Computed values

At the r2SCAN meta-GGA level, CaSc2S4 in Pnma (remark: no self-trapped carrier was found) shows a self-trapping energy E_ST of a hole of 0.00 eV.
According to r2SCAN meta-GGA, Zr3WN6 in Cmc21 (remark: no self-trapped carrier was found) has a self-trapping energy E_ST of a hole of 0.00 eV.
At the r2SCAN meta-GGA level, Mg2N3Nb in Cc (remark: no self-trapped carrier was found) shows a self-trapping energy E_ST of a hole of 0.00 eV.
At the r2SCAN meta-GGA level, wurtzite-stannite Cu2GeS4Zn (remark: no self-trapped carrier was found) shows a self-trapping energy E_ST of a hole of 0.00 eV.
According to r2SCAN meta-GGA, KSmTe2 in R-3m (remark: no self-trapped carrier was found) has a self-trapping energy E_ST of a hole of 0.00 eV.
At the r2SCAN meta-GGA level, Cu2O5S2Sc2Sr3 in I4/mmm (remark: no self-trapped carrier was found) shows a self-trapping energy E_ST of a hole of 0.00 eV.
According to r2SCAN meta-GGA, AsCaLi in Pnma (remark: no self-trapped carrier was found) has a self-trapping energy E_ST of a hole of 0.00 eV.
At the r2SCAN meta-GGA level, CsF6Sb in R-3 shows a self-trapping energy E_ST of a hole of 1.663 eV and a self-trapped hole level depth of 4.38 eV.